rev-vdW-DF2//r2SCAN+rVV10 predicts that the pristine Co(0001) surface (simulation cell with a 0.63 nm² cross-section parallel to the surface) has a surface work function of 5.24 eV. ωB97X-D3(BJ) gives the metathesis reaction Pt(CH3)2F4 + Al(CH3)3 → Pt(CH3)3F3 + Al(CH3)2F in the gas phase an entropy change from separated reactants to the transition state on the singlet potential energy surface at 298 K and 1 bar of -206.3 J/(mol K) and a zero-point energy correction to the activation enthalpy from separated reactants (singlet pathway) of 11.1 kJ mol⁻¹. r2SCAN with a full core hole predicts that an O atom (neighbours Zn at 1.97 Å (which has 4 O), Zn at 1.99 Å (4 O), In at 2.14 Å (6 O), In at 2.21 Å (5 O)) in amorphous In-Ga-Zn-O (In:Ga:Zn = 3:1:2) (defect-free, melt-quenched sample 5, broadened by 1 eV, energy scale aligned to the experimental peak of ZnO) (remark: such values missed their lab check; a learned potential made the glass) has an O K-edge absorption threshold (taken at a cross-section of 0.25 Mb) of 532.18 eV, an E_centroid (O K-edge XAS, 528–548 eV) of 538.22 eV, an energy position of peak 1 of 2 in the O K-edge X-ray absorption near-edge structure of 534.0 eV and an O K-edge NEXAFS peak energy (2nd peak out of 2) of 537.0 eV. HSE06 hybrid DFT predicts that the Sn-O pair (Sn(In)–O(i)) in bixbyite diindium trioxide (most stable geometry for each charge state) (remark: not checked against measurements) has a relaxation volume of the defect with charge -1, electron chemical potential at the VBM of 5.7 Å³, an Ω_rel for q = -1 with EF at the conduction-band minimum of -0.2 Å³, a minimum dE_f/dε over defect orientations for biaxial tensile strain in the (001) plane, q = -1, EF at the VBM of -69 meV/%, a biaxial strain coefficient of the defect formation energy ((001) plane, tensile positive), highest value over all orientations, charge state -1, Fermi energy at the valence-band edge of -58 meV/%, a dE_f/dε for uniaxial stress ∥ [110] (ε > 0 in tension, q = -1, EF = E_VBM, min. over orientations) of -59 meV/% and a max ∂E_form/∂ε for [110] uniaxial stress, tension positive, maximum taken over orientations, charge state q = -1, εF = VBM of 20 meV/%. r2SCAN meta-GGA predicts that a Ga atom (bonded to 5 O at 1.83 to 2.16 Å) in amorphous In-Ga-Zn oxide (In:Ga:Zn = 2:1:2) (defect-free, quenched sample 7) (remark: such values missed their lab check; a learned potential made the glass) has a ⁷¹Ga quadrupolar coupling constant C_Q of 21.8 MHz and an electric field gradient asymmetry parameter of 0.66. B3LYP-D4/C-PCM gives the second intermediate in the aqueous cleavage of the Si-O bond of Si(OSi(OH)3)2(OH)-OSi(OH)3 (a cluster model of SiO2) by water (helped by H3PO4) (3 further explicit waters, etchant at 1 mol/L, associative path; at this point: adduct) a r(Si–O_leaving) of 1.877 angstrom. RPBE//rev-vdW-DF2 gives the reaction MoF6* + Si* → MoF5* + SiF* on Mo/Si-terminated tetragonal MoSi2(110) (remark: a lower path, on which other bonds change too, may exist; the barrier may be too low, as DFT didn't follow the whole path) an E_act vs. separately adsorbed reactants of 0.77 eV. LAK on r2SCAN geometries predicts that an O atom (bonded to 4 Zn; 3.69 Å from the defect) at an O vacancy (charge 0; the missing O was bonded to 1 Ga and 3 Zn; nearest metals Zn at 1.5 Å, Ga at 1.6 Å, Zn at 2.0 Å, Zn at 2.7 Å and Zn at 3.5 Å) in amorphous In-Ga-Zn-O (In:Ga:Zn = 1:3:6) (remark: such values missed their lab check; a learned potential made the glass) has a ¹⁷O QCC (C_Q) of 1.96 MHz. HSE06 hybrid DFT predicts that the Al-La pair (Al(Hf)–La(Hf)) in m-hafnium(IV) oxide (charge -1, spin 1/2, about C1 symmetry, nucleus: Hf with 7 O at 2.06 to 2.21 Å, 3.06 Å from the atom with the most spin) (remark: this charge is never the stable one; the isotropic part lacks core polarization) has an A_iso(¹⁷⁷Hf) of -9.59 MHz and a ¹⁷⁷Hf anisotropic hyperfine parameter b (A∥ = a + 2b) of -0.45 MHz. DD-PBE0 on HSE06 geometries gives the Sc-vacancy pair (Sc(Hf)–V(O)) in hafnium zirconate (HfZrO4) in Pc (polar orthorhombic phase, Hf and Zr in alternate (001) planes, charge +2, spin 1/2, on the O site with 2 Hf and 1 Zr at a mean 2.11 Å, about C1 symmetry, nucleus: Sc with 6 O at 2.05 to 2.24 Å, part of the defect, 2.24 Å from the atom with the most spin) an atomic spin population (Voronoi partitioning) of -0.008 electrons. r2SCAN + T-matrix and Boltzmann transport gives Zn-site Pb (Pb(Zn)) in wurtzite zinc monoxide (charge state 0, defect concentration 1×10²⁰ cm⁻³, orientational average) (remark: this method missed its lab check) a κph at room temperature for a 20 nm phonon-boundary scattering length of 9.05 W/(m K), a κph at room temperature for a 100 nm phonon-boundary scattering length of 15.1 W/(m K) and a κph at room temperature for a 1000 nm phonon-boundary scattering length of 20.2 W/(m K). r2SCAN+rVV10 with HSE06 band edges predicts that Al-site Er (Er(Al)) in cubic AlIn3As4 in P-43m (atomically ordered alloy) has a sole stable charge state of 0.00 e. DD-PBE0 on HSE06 geometries predicts that Al-site Sr (Sr(Al)) in wurtzite aluminium nitride in P63mc (charge +1, spin 1, about Cs symmetry, nucleus: Al with 4 N at 1.85 to 1.94 Å, 1.94 Å from the atom with the most spin, mean of 2 alike) has a ²⁷Al nuclear quadrupole coupling constant (NQCC) of 9.39 MHz and an atomic spin population (Voronoi partitioning) of -0.001 electrons. r2SCAN+rVV10 predicts that the reaction Al* + F* + H(Me2amd)(g) → Al(Me2amd)* + HF(g) (Me2amd = N,N'-dimethylacetamidinate) at a top Al atom (originally bonded to 6 F) on α-AlF3(01-12) at its sixfold site (1.92 nm² cell) (remark: not checked against measurements) has an energy change on ligand uptake of -0.95 eV. LAK with a full core hole on r2SCAN geometries gives an O atom (neighbours Ga at 1.86 Å (which has 5 O), Zn at 1.93 Å (4 O), Zn at 1.95 Å (5 O); 3.22 Å from the defect) at an O vacancy (charge +2; the missing O was bonded to 1 Ga and 3 Zn; nearest metals Ga at 2.5 Å, Zn at 2.6 Å, Zn at 2.7 Å, Zn at 2.8 Å and Ga at 3.6 Å) in a-GaZnO (Ga:Zn = 1:1) (1 eV line broadening, absolute energy scale set by the measured peak of ZnO) (remark: such values missed their lab check; a learned potential made the glass; includes a lasting rearrangement of the glass) an O K-edge absorption threshold (taken at a cross-section of 0.25 Mb) of 531.80 eV, an E_centroid (O K-edge XAS, 528–548 eV) of 538.55 eV, an energy position of peak 1 of 3 in the O K-edge X-ray absorption near-edge structure of 534.1 eV, an O K-edge NEXAFS peak energy (2nd peak out of 3) of 536.9 eV and an O K-edge XAS peak energy E_peak (3rd of 3) of 544.1 eV. HSE06 hybrid DFT gives the N-Sc pair (N(O)–Sc(Zr)) in monoclinic zirconium(IV) oxide in P21/c (charge -1, spin 1/2, on the O site with 4 Zr at a mean 2.21 Å, about C1 symmetry, nucleus: Zr with 6 O at 2.09 to 2.25 Å and 1 N at 2.21 Å, 2.21 Å from the atom with the most spin) (remark: this charge is never the stable one; the sign means little, as η is near 1) a ⁹¹Zr quadrupole coupling constant CQ of -24.7 MHz and an asymmetry parameter η of 0.99. PBE0-D3(BJ)/SMD//B3LYP-D4 gives the aqueous cleavage of the Sc-N bond of ScF2(H2O)-NHSc(OH)2(H2O) (a cluster model of ScN) by acid hydrolysis with H3O⁺ (3 further explicit waters, etchant at 1 mol/L, hydrolysis) (remark: this method missed its lab check; the change with temperature is unreliable; the metal has fewer neighbors than in many solids, so may react far more easily than its film; the metal may hold too few waters; ωB97M-V's barriers on metals are below measured ones; forms with a further bridge, which can be much lower, were left out) a per-bond log10 TST rate (rate in s⁻¹) for 1 M etchant at T = 80 °C of 5.2 and a per-bond log10 TST rate (rate in s⁻¹) for 1 M etchant at T = 160 °C of 6.4. LAK with a full core hole on r2SCAN geometries predicts that a random O atom in amorphous In-Ga-Zn-O (In:Ga:Zn = 1:4:1) (defectless) (remark: such values missed their lab check; a learned potential made the glass) has a site-averaged oxygen K-edge X-ray absorption onset for the 3 atoms bound to 3 gallium and 1 zinc (taken at 0.25 Mb after 1 eV broadening and calibration to the experimental peak of ZnO) of 532.73 eV, a site-averaged oxygen K-edge X-ray absorption onset for the 15 atoms bound to 1 indium and 2 gallium (taken at 0.25 Mb after 1 eV broadening and calibration to the experimental peak of ZnO) of 532.29 eV, a mean O K-edge absorption onset over the 3 sites bonded to 1 In, 2 Ga and 1 Zn (cross-section threshold 0.25 Mb, 1 eV broadening, calibrated to the measured ZnO peak) of 532.72 eV, a mean O K-edge absorption onset over the 4 sites bonded to 1 In, 1 Ga and 1 Zn (cross-section threshold 0.25 Mb, 1 eV broadening, calibrated to the measured ZnO peak) of 531.89 eV, a site-averaged O K-edge XANES centroid (64 sites, range 528–548 eV, broadening 1 eV, aligned to the experimental ZnO peak) of 538.69 eV and a lowest of 64 site-resolved oxygen K-edge absorption centroids (taken from 528 to 548 eV, spectra broadened by 1 eV and calibrated to the experimental ZnO peak) of 538.10 eV. r2SCAN+rVV10 predicts that the etch step *Ta + *OH + HF(g) + H2O(g) → *Ta-F + H2O(g) + H2O(g) (HF turning OH into H2O, with H2O as the proton's relay) on amorphous Ta2O5 with 4.7 OH per nm² (at a site with one Ta that starts bonded to O at 1.88, O at 1.89, O at 1.90, O at 1.91 and O at 2.05 Å, 1.27 nm² cell) (remark: one patch of a glass that a learned potential made; the saddle may be that of another motion; the surface is metastable, as it has a lower form; charges from the smooth valence density) has a q_Bader(reacting Ta) at the TS of 2.98 e and a q_Bader(reacting F) at the TS of -0.77 e. TASK on r2SCAN geometries gives germanium-doped P6₃mc InN with 1.39% substitution on the indium sublattice (4.5×10²⁰ dopant atoms/cm³) (neutral dopants in a periodic supercell, undoped r2SCAN lattice parameters, without SOC) (remark: the same calculation in HSE06 missed its lab check) a rigid-band blue shift of the absorption edge of the undoped host at the same electron density of 1.279 eV, a rigid-band electron optical effective mass of the undoped host at equal carrier density of 0.308 m_e and an unscreened plasma energy of the undoped host in the rigid-band approximation at the same electron concentration of 1.41 eV. DD-PBE0 on HSE06 geometries gives F on O's site next to Y on Hf's site in HfSiO4 in I41/amd (charge -1, spin 1/2, about Cs symmetry, nucleus: Y with 7 O at 2.20 to 2.37 Å and 1 F at 2.34 Å, part of the defect, 4.19 Å from the atom with the most spin) (remark: this charge is never the stable one; the isotropic part lacks core polarization) an isotropic hyperfine constant a of yttrium-89 of -0.07 MHz and an anisotropic ⁸⁹Y hyperfine parameter b (A∥ = a + 2b) of -0.02 MHz. HSE06 ΔSCF on r2SCAN+rVV10 geometries predicts that an O atom (in ClMoO2; bonded to Mo) of reacted MoO2Cl2 (split into ClMoO2 (on O and Y) and Cl (on Y)) on fluorinated bixbyite Y2O3(111) at a bridging F coverage of 3.1 nm⁻² (surface coverage 0.52 nm⁻²) (remark: its lab check passed, but had no case like this; other products may be lower; less sure, as electrons probably drifted into a level that the hole pulls down) has an O 1s BE (vs. E_vac of the adsorbate-free surface, one-point calibration to experiment) of 536.43 eV and an O 1s BE shift from the substrate signal of 2.51 eV. r2SCAN molecular dynamics predicts that one impact of a neutral 50 eV Ar atom on molybdenum (110) with 0.5 monolayer of adsorbed oxygen in threefold hollow sites, forming a (2×1) superstructure (normal incidence (polar angle 0°), impact parameter 0.1 Å to the highest atom (O), 0.10 Å to O 1.1 Å above the top and 1.65 Å to Mo at the top, slab temperature 0 K, depths below the host's topmost atom, negative above) (remark: one trajectory, not a mean) has a potential energy change at 36.9 fs of 12.15 eV, a potential energy change at 70.3 fs of 23.26 eV, a potential energy change at 93.5 fs of 28.59 eV, a potential energy change at 115.3 fs of 33.10 eV, a potential energy change at 138.9 fs of 35.39 eV and a potential energy change at 180.9 fs of 25.86 eV. rev-vdW-DF2 gives the band of the twist of CH2 bonded to C and N (mixed with the rock of CH3 bonded to C; one mode per cell) at the reacting site after the step O-SiMe3* + SiH2(NEt2)2 → O-SiH2(NEt2)* + SiMe3(NEt2) (earlier: SiMe3(NMe2) binds at O-H and loses NMe2 as HNMe2) on α-cristobalite SiO2(101) surface with 4.9 single silanol groups per nm² (cell covering 1.6 square nanometres) (remark: such values missed their lab check in r2SCAN+rVV10; the product may have lower forms) a harmonic vibrational wavenumber ν̃ of 1283 cm-1.